Ag6 Al1 In1 (space group R-3), (11-20) surface plane, 3.8 Å thick by DFT-LDA → average DOS within approximately ±0.2 eV of the Fermi level 0.454 states/eV per atom
SrCa5Ga4P8 (space group C2) by r2SCAN+D3(BJ) (remark: doubtful: it includes the strain energy of another functional's geometry) → mixing energy relative to Sr3Ga2P4 and Ca3Ga2P4 in the C2/c structure 17.21 meV atom⁻¹
Al1 Ga2 In3 Sb6 (space group Pmm2) by HSE06 hybrid DFT → calculated largest energy gap near the Fermi level 0.628 eV, calculated electronic gap between occupied and empty levels 0.628 eV
Au2 Hf1 Ti1 (space group C2/m) by r2SCAN meta-GGA → Poisson's ratio (Voigt–Reuss–Hill average) 0.353, longitudinal sound velocity v_l (polycrystalline) 3.868 km/s, polycrystalline transverse sound velocity 1.844 km/s, Θ_D (elastic) 235.0 K
Pb4 S3 Se1 (space group P2/m), neutral Vac_S center (site 2 of 3), 32 atoms per supercell, pure elements as reference by SevenNet-l3i5 (machine-learned potential) (remark: doubtful: it includes the strain energy of another functional's geometry) → formation energy 2.04 eV
Cu2 S2 Si1 Te2 Zn1 (space group C2), As_S center, 1/8 substitution by r2SCAN meta-GGA → a 12.51 Å, cell parameter along the b axis 5.596 Å, c 5.582 Å, average nearest-neighbor distance at the 4-coordinate dopant site 2.350 Å, relative variation of the volume per atom 0.848 %
Ca1 Fe1 Ir1 P2 (space group I-4m2), (100) surface plane, 5.8 Å thick by PBEsol+DMFT (remark: doubtful: the cells may differ in a second way, such as a distortion that only some of them made, so their differences needn't come from the stated change) → largest local d moment surviving at long times in the paramagnet 0.596 μB, instantaneous d-shell moment (maximum over sites) 1.796 μB, quasiparticle mass enhancement 1.413
BaMgAl2Si (space group Imm2), (010) surface, 9.2 Å film by rev-vdW-DF2 (remark: doubtful) → average DOS within approximately ±0.2 eV of the Fermi level 0.611 states/eV per atom
Mo1 Nb7 (space group P4/mmm) by HISS → average DOS within approximately ±0.4 eV of the Fermi level 1.053 states/eV per atom
A15 Nb3Pt (space group Pm-3n), Hf_Pt center, 1/8 substitution by r2SCAN meta-GGA → average DOS within approximately ±0.4 eV of the Fermi level 0.957 states/eV per atom
ringwoodite (dimagnesium silicate) by DD-RSH-CAM → calculated largest energy gap near the Fermi level 9.387 eV, calculated electronic gap between occupied and empty levels 9.387 eV; vs lab value: Mg2SiO4 (forsterite, Pnma): band gap 8.7 eV (300 K, normal-incidence specular reflectance)
Au1 Hf3 Sb2 Zr3 (space group P-62m), (10-10) surface plane, 13.3 Å thick by DFT (PBEsol) → average DOS within approximately ±0.2 eV of the Fermi level 1.027 states/eV per atom
F8 Ge2 Sn1 (space group C2/m), sheet, number of layers: 3 by rVV10 → hole eff. mass (directional harmonic avg.) 2.095 m_e
Rh3Cu7 (space group C2/m), (110) surface, 14.1 Å film by HISS → average DOS within approximately ±0.2 eV of the Fermi level 0.344 states/eV per atom
Hf5 Te4 (space group I4/m), Se_Te center, 1/12 substitution by r2SCAN meta-GGA → average DOS within approximately ±0.4 eV of the Fermi level 0.547 states/eV per atom
Au4In3Sb3 (space group P3m1), Cd substituting for Au (site 3 of 4), 8.33% Cd by HSE06 hybrid DFT (remark: doubtful) → average DOS within approximately ±0.4 eV of the Fermi level 0.308 states/eV per atom
Cu1 K2 P1 (space group Cmcm), Ni_Cu center, 1/8 substitution by r2SCAN+rVV10 → net spin magnetic moment per cell 1 μB, largest atomic spin magnetic moment 0.760 μB
Fe1 Ni8 Pt2 (space group C2/m), (100) surface plane, 6.2 Å thick by PBEsol+DMFT → largest local d moment surviving at long times in the paramagnet 2.612 μB, instantaneous d-shell moment (maximum over sites) 2.815 μB
Zr3W3N4 (space group C2), neutral Zr-on-W antisite (site 2 of 2), 30-atom cell by r2SCAN+SOC → average DOS within approximately ±0.4 eV of the Fermi level 0.374 states/eV per atom
Ag3 S8 Ti3 (space group R-3m) by HISS+SOC → atomic volume 20.1 A^3/atom
Ag1 Al3 Zr12 (space group P4/mmm), neutral Al_Zr center (site 5 of 5), 32 atoms per supercell, pure elements as reference by r2SCAN meta-GGA → formation energy -0.06 eV
Au1 Ba1 (space group Pnma), (100) surface plane, 12.4 Å thick by r2SCAN meta-GGA → surface energy 0.60 J/m^2
YLuO3 (space group R-3), (0001) surface, 9.9 Å film by HSE06 hybrid DFT → surface energy 1.51 J/m^2
Cu1 Se8 Ti4 (space group I-4m2), neutral N_i center, 26 atoms per supercell by r2SCAN meta-GGA → average DOS within approximately ±0.4 eV of the Fermi level 0.424 states/eV per atom